Crystal & Functional & Largest thickness-shear coupling k² [%] & max. e31,f (clamped film) [C/m2] & Highest piezoelectric harvester figure of merit [GPa] \\
\hline
half-Heusler RhTiSb & DFT-r2SCAN & 5.2 & 1.06 & 4.8 \\